Calculated properties

## Cs2MnF4 in Fmmm, No. 69
GGA-PBEsol results
magnetization M: 0.00 μ_B/atom